Computed values

In2Ga5AlP8 (P3m1, no. 156)
functional: revTPSS
computed lowest direct band-gap energy E_dir: 0.833 eV

Zr3N4 (R-3m)
functional: evGW0@r²SCAN
computed lowest direct band-gap energy E_dir: 1.680 eV
experimental value: Zr3N4 (cubic Th3P4 type, I-43d): band gap = 1.6 eV (direct; spectroscopy combined with theory, soft X-ray spectroscopy)

AlTe (R3m, no. 160), at 6 GPa
functional: B3LYP
computed lowest direct band-gap energy E_dir: 3.393 eV

Ca2Zn3Se5 (R3m)
functional: AM05
computed lowest direct band-gap energy E_dir: 1.385 eV

Sc2Se3 (Pnma, no. 62), +4.5% equibiaxial strain in (001)
functional: PBE0+SOC
computed lowest direct band-gap energy E_dir: 1.597 eV
elastic strain energy: 33.23 meV/atom
direction-averaged in-plane stress σip (positive for tension): 5.010 GPa
experimental value: unstrained Sc2Se3 (Fddd): band gap = 2.13 eV

InN, +3.6% shear deformation between [1-100] and [11-20]
functional: hybrid DFT (HSE06)
computed lowest direct band-gap energy E_dir: 0.607 eV
experimental value: unstrained InN (P63mc): band gap = 0.7 eV (approximate)

NbRu2Al (Fm-3m, no. 225), +1.5% [111] uniaxial strain
functional: HISS
remark: doubtful
computed lowest direct band-gap energy E_dir: 0.870 eV

Al2BP2As (P3m1), +1% biaxial strain in the (0001) plane
functional: WC
computed lowest direct band-gap energy E_dir: 1.150 eV